First-principles data

Calculations on gaseous AlMe2(NSi2H6) (name: (disilylamido)dimethylaluminium) with ωB97M-V//ωB97X-D3(BJ) yield a N 2p contribution to the orbital from which the electron is removed in vertical ionisation of 65 %, a H 1s contribution to the orbital from which the electron is removed in vertical ionisation of 27 % and a √⟨r²⟩ of the orbital emptied upon vertical ionization of 1.8 angstrom.

With r2SCAN+rVV10, we obtain for bis(ethylcyclopentadienyl)ruthenium adsorbed on a full inhibitor layer of acetylacetone (enol) (bound by Hacac + NH2* → C5H7O2* + NH3; 3.4 per nm²) on amorphous Si3N4 with surface densities of 4.3 NH2 and 4.3 NH per nm² (1.16 nm² supercell) (remark: one patch of a glass that a learned potential made; the slab has a lower form) a nearest-neighbour distance from the molecule's H to inhibitor O of 2.52 angstrom, a precursor Ru height relative to the top of the undisturbed layer (highest heavy atom) of 2.4 angstrom and a net Bader charge of the adsorbed molecule of 0.01 e.

With RPBE ΔSCF on r2SCAN+rVV10 geometries, we obtain for a surface Ta atom (bonded to 5 N, and to C of the adsorbate; 0.7 Å below the adsorbate-free surface's top heavy atom) beside intact adsorbed SiMe3(NHSiMe3) on distorted cubic TaN(100) without adsorbates (adsorbate coverage of 0.65 per nm²) (remark: its lab check passed, but had no case like this; the thin slab distorts; the surface is metastable, as it has a lower form; the slab is probably too thin, so it may be 0.4 eV off; at best metastable, as a reacted form is lower) a tantalum 4f7/2 core-electron binding energy shift (ΔCEBE) from the same level in the substrate of -0.13 eV.

With r2SCAN+rVV10, we obtain for the band of the N-C stretch of CH3 bonded to N (mixed with the C-C stretch of CH3 bonded to C; the 3rd highest in wavenumber of 3 such; 2 modes per cell) at the reacting site after the step O-H* + Hf(NEtMe)4 → O-Hf(NEtMe)3* + HNEtMe on amorphous SiO2 with a surface OH density of 4.1 nm⁻² (cell area 1.5 nm²) (remark: one small patch, and a learned potential made the glass; the product may have lower forms) an average bond length for the stretching mode of 1.465 angstrom, a Cartesian interatomic force constant along the bond of 18.7 eV/Å² and a weight of the assigned motion in the band of 19 %.

With r2SCAN+rVV10, we obtain for one Kr atom in fluorosilicate glass (SiOF) with 7 atomic percent fluorine (model composition Si36F8O68) (saddle point at a single cell's diffusion bottleneck, whose center is 2.34 Å from the closest atom of the guest-free glass, closest contact d(Kr–F) = 2.87 Å) (remark: the glass is a bond-switching model) a maximum guest harmonic frequency in the frozen-host approximation of 130 cm⁻¹ and a 2nd highest harmonic frequency of the guest (host atoms fixed) of 100 cm⁻¹.

Calculations on the dissociation of adsorbed CF2O into adsorbed CF2 and O on Co(0001) with harmonic transition-state theory on RPBE//rev-vdW-DF2 yield a log10(k_rev/s⁻¹) at 300 °C, per site at unit coverages of 5.0 and a log10 of the reactive sticking probability at 300 °C of -13.3.

Calculations on perovskite-type KNbO3 ((001)-oriented film under -1% biaxial strain, space group Cm) with DFT (PBEsol) (remark: not checked against measurements; functionals give different space groups) yield an ω_min of the optical phonons at Γ (20-atom cell, nonanalytic term excluded) of 86 cm⁻¹ and a highest optical phonon frequency at q = 0 (20-atom cell, no non-analytical correction) of 894 cm⁻¹.

With PBE0-D3(BJ)/SMD//B3LYP-D4, we obtain for solution-phase Ge–H scission by NH3 (germanium model cluster GeH(GeH3)2–H, water as solvent) (reactants plus 3 explicit H2O, etchant conc. 1 M, direct non-adduct route) (remark: this method missed its lab check; ωB97M-V's barriers for Ge and SiGe are far above those from measured etch rates) a Gibbs free energy of activation ΔG‡ at 25 °C for the greatest climb from the reactants or any previously reached minimum of 173.1 kJ mol⁻¹ and a log10 k (Eyring, per bond, k in s⁻¹, 25 °C, 1 M etchant) of -17.5.

Calculations on a 5-layer stack of MoS2 in AbA CaC BcB AbA BaB stacking (anion positions in capital letters, lowest atomic plane first) with r2SCAN+rVV10 (remark: not checked against measurements) yield a change in average atomic-site electrostatic potential from layer 1 to layer 2 (numbered from the bottom up) of 62.6 mV, a 2D electron density gained by layer 2 from layer 1 beneath it of -1.79 ×10¹² cm⁻², a change in average atomic-site electrostatic potential from layer 2 to layer 3 (numbered from the bottom up) of 56.5 mV, a 2D electron density gained by layer 3 from layer 2 beneath it of -1.77 ×10¹² cm⁻², a change in average atomic-site electrostatic potential from layer 3 to layer 4 (numbered from the bottom up) of 54.9 mV and a 2D electron density gained by layer 4 from layer 3 beneath it of -1.76 ×10¹² cm⁻².

Calculations on the +2 charge state of the peroxide created when holes self-trap in amorphous InGaZnO4 with its density lowered to 5.24 g/cm³ (charge +2, as a peroxide ion, with O bonded to Ga at 1.92 Å, In at 2.14 Å, and O bonded to In at 2.11 Å) with DFT (r2SCAN) (remark: a learned potential made the glass; the holes would rather be in the valence band) yield an internuclear separation of the bonded O–O pair of 1.492 angstrom, an ω_max of the defect (harmonic, host fixed) of 861 cm⁻¹ and an avg. Bader charge per atom of that O of -0.68 e.

With ωB97X-D3(BJ), we obtain for the transition state of the gas-phase ligand exchange AlH(CH3)2 + Si2H6 → AlH2(CH3) + CH3SiH2SiH3 (singlet path) a length of the forming Si–C bond of 2.24 angstrom and a Mayer bond index for the forming Si-C bond of 0.56.

With DFT-LDA, we obtain for rutile TiO2 (P42/mnm film in (001) orientation, strained -0.5% along both in-plane directions) (remark: not checked against measurements) an E(strained) − E(stress-free) of 1.7 meV per formula unit and an average in-plane stress σ_avg (> 0 for tension) of -2.0 GPa.

Calculations on anatase TiO2 with 2 Lu for Ti and 1 O vacancy in 12 formula units (lowest arrangement found, stress-free, space group P1) with r2SCAN+rVV10 (remark: not checked against measurements) yield a mean Ti–X distance (X = bonded atom) of 1.922 angstrom, an effective coordination number (ECoN) of Ti of 5.4, a mean Lu–X distance (X = bonded atom) of 2.152 angstrom and an effective coordination number (ECoN) of Lu of 5.9.

With DFT (PBEsol), we obtain for Sn on C's site in C (space group Fd-3m) (neutral) (remark: from a small supercell, whose images affect the defect strongly) a d_Sn–C (4 nearest C) of 1.87 angstrom and a radial force constant kr between Sn and each of its 4 nearest C neighbours of 32.6 eV/Å².

With ωB97M-V//ωB97X-D3(BJ), we obtain for gaseous AlMe3 (name: trimethylaluminium (TMA)) a C 2p contribution to the orbital from which the electron is removed in vertical ionisation of 78 %, an Al 3p contribution to the orbital from which the electron is removed in vertical ionisation of 9 %, a H 1s contribution to the orbital from which the electron is removed in vertical ionisation of 6 %, a C 2s contribution to the orbital from which the electron is removed in vertical ionisation of 5 % and a √⟨r²⟩ of the orbital emptied upon vertical ionization of 1.9 angstrom.

Calculations on anatase-type TiO2 doped with 1 Ti-site Dy and 1 O-site F per 8 formula units (most stable configuration found, fully relaxed cell, Cm symmetry, parent anatase axes a ≤ b) with DFT (PBEsol) (remark: not checked against measurements; the anatase cell is probably only metastable; includes local shifts around the defects) yield an average a-axis polar displacement of titanium atoms of 0.013 angstrom, an average Ti polar off-centering along b of 0.000 angstrom and an avg. Ti polar shift ∥ c of 0.053 angstrom.

With PBE0-D3(BJ)//ωB97X-D3(BJ), we obtain for the H⁻ + C6F5⁺ ion-pair channel of gas-phase C6HF5 under electron impact (parent molecule: pentafluorobenzene) (remark: not checked against measurements; a ground state's spin is unsure) a thermochemical onset at 0 K of 13.85 eV.

Calculations on the gas-phase reaction W(C2H4)(CO)5 → W(CO)5 + C2H4 with ωB97M-V//PBE0-D3(BJ) (remark: this method missed its lab check) yield a bond dissociation enthalpy at 298 K of 144.3 kJ mol⁻¹, a G(products) − G(reactants) at 298 K and 1 bar of 97 kJ mol⁻¹, a G(products) − G(reactants) at 500 K and 1 bar of 64 kJ mol⁻¹ and a G(products) − G(reactants) at 700 K and 1 bar of 32 kJ mol⁻¹.

Calculations on wurtzite AlN with Zn on 8.33% of the cation sites and Ta on 4.17% of the cation sites (stress-free, one quasi-random Al42Zn4Ta2N48 cell) with r2SCAN+rVV10 yield a N effective coordination number of 3.9 and an average length of bonds to N of 1.901 angstrom.

Calculations on the gas-phase dissociation ZnMe2(SMe2) → ZnMe2 + Me2S with ωB97M-V//ωB97X-D3(BJ) (remark: not checked against measurements) yield a bond cleavage energy at 0 K of 0.21 eV.

With rev-vdW-DF2, we obtain for MoOCl4/MoSi2(10-11) (hexagonal phase, Si termination) a ΔZPE_ads of 0.02 eV, a net Bader charge of the adsorbate of -2.42 e, a ΔΦ_ads at an area of 1.07 nm² per adsorbate of 0.47 eV and a highest adsorbate normal-mode frequency (harmonic approximation) of 588 cm⁻¹.

Calculations on Sc-doped wurtzite GaN with Sc on 8.33% of cation sites (+1% biaxially strained (0001) film, disorder represented by a single Ga44Sc4N48 SQS, concerted polarization flip through the flat-layered hexagonal structure) with DFT (r2SCAN) (remark: not checked against measurements) yield an activation barrier for ferroelectric switching of 460.5 meV per formula unit and an energy difference between the reversed and initial states at fixed dopant positions of 0.0 meV per formula unit.

With PBE0-D3(BJ)//ωB97X-D3(BJ), we obtain for e + PtCl(CO) → CO + PtCl+ + 2e (dissociative ionization, gas phase) (remark: not checked against measurements) a thermochemical onset at 0 K of 12.31 eV.

Calculations on bare, step-free CsCl-type NiAl(111) surface with Ni as the terminating layer (1×1 surface unit cell) with DFT (r2SCAN) (remark: not checked against measurements) yield an interband reflection probability of electrons of 0.09.

With rev-vdW-DF2, we obtain for HCO on Al-terminated gamma-TiAl(110) (remark: some starts fell apart, so it may be short-lived) a minimum bond length from adsorbed-species carbon to surface aluminum of 1.98 angstrom, a minimum bond length from adsorbed-species carbon to surface titanium of 2.22 angstrom, a minimum bond length from adsorbed-species oxygen to surface aluminum of 1.91 angstrom, a minimum bond length from adsorbed-species oxygen to surface titanium of 2.08 angstrom, an adsorbate C–H bond length of 1.10 angstrom and an adsorbate C–O bond length of 1.44 angstrom.

With hybrid DFT (HSE06), we obtain for an O vacancy with added F near the interface of amorphous HfO2 on amorphous InGaZn4O7 (1.8 Å into the amorphous HfO2 from interface 1) (remark: one site in one model; the defect moves or rebonds away from this site; a lower structure may be missing; not checked against measurements) an E_reaction (passivation, F2 reservoir) at EF = E_midgap of amorphous InGaZn4O7, negative for exothermic of -1.94 eV and a passivation energy relative to HF less 1/2 H2, EF at midgap of amorphous InGaZn4O7 (negative if exothermic) of 0.96 eV.

With r2SCAN ΔSCF, we obtain for a Ga atom (neighbours O at 1.79, 1.89, 1.95, 2.04 and 2.18 Å; nearest metal Ga at 2.96 Å; 2.4 Å from the defect) at interstitial H (charge +1; as a hydroxyl; nearest metals Ga at 2.4 Å, Ga at 2.5 Å, Ga at 2.6 Å, Ga at 2.6 Å and In at 2.7 Å) in a-InGaZnO (In:Ga:Zn = 1:4:1) (remark: not checked against measurements; a learned potential made the glass; without the cell's charged background, about 0.2 eV higher per unit of positive charge) a XPS chemical shift ΔEb of the Ga 2p level relative to its mean in the defect-free film of 0.37 eV.

Calculations on Al in an interstitial position (Al_i) in bixbyite indium sesquioxide (defects of charge +3, ignoring scattering from mobile carriers) with PBEsol (partly with r2SCAN force constants) + T-matrix and Boltzmann transport (remark: the same calculation in r2SCAN missed its lab check on dopants that give free carriers; the defect's scattering is probably a little low; rough, as it's largely extrapolated to long waves) yield a phononic thermal conductivity at 300 K with 1 × 10²¹ defects per cubic centimetre of 4.13 W m⁻¹ K⁻¹.

With r2SCAN+rVV10, we obtain for an Y_Zr + V_O complex at the (100)-plane 180° domain wall in Pca2₁ orthorhombic ZrO2 (with the tetragonal pattern reversed and the polar layers in register, charge +1, defect at (0, 0, 0) and (-0.25, -0.25, 0.25) of the non-polar parent's cell, 3-fold O site, one defect per 51 Å² of wall) (remark: not checked against measurements; uncorrected for its images' field, which can attract the wall) an energy difference between the two domains (absolute value) of 0.005 eV.

With DFT (r2SCAN), we obtain for a Si dangling bond (backed by three Si) with added F near the interface of SiO2 on Si(001) (model 3) (0.9 Å on the silicon side of interface no. 2) (remark: one site in one model; shallow levels aren't counted; a lower structure may be missing) a Fermi-level-independent charge state within the band gap of Si of 0.00 e.

Calculations on aqueous-phase scission of the silicon–germanium bond in Si(GeH3)F2-GeH3 (a molecular model for SiGe) by HF (explicit solvation by 3 further H2O, 1 mol dm⁻³ etchant, by an associative mechanism) with B3LYP-D4/C-PCM (remark: this method missed its lab check; ωB97M-V's barriers for Ge and SiGe are far above those from measured etch rates) yield an increase in Gibbs energy at 25 °C across the pair of points setting the barrier in ωB97M-V of 86.5 kJ mol⁻¹.

With DFT (r2SCAN), we obtain for cleavage on the (111) plane of NiSi2 (space group Fm-3m) (fluorite-type structure, cut between atomic planes 1.55 Å apart, with Si outermost on both sides) a traction at a rigid opening displacement of 0.15 Å of 17.1 GPa, a traction at a rigid opening displacement of 0.3 Å of 23.6 GPa, a traction at a rigid opening displacement of 0.39 Å of 24.7 GPa, a traction at a rigid opening displacement of 0.45 Å of 24.1 GPa, a traction at a rigid opening displacement of 0.6 Å of 20.7 GPa and a traction at a rigid opening displacement of 0.8 Å of 15.4 GPa.